r2SCAN meta-GGA gives β-Er(BH4)3 (remark: 4f levels left out) a calculated E_g^dir of 5.18 eV.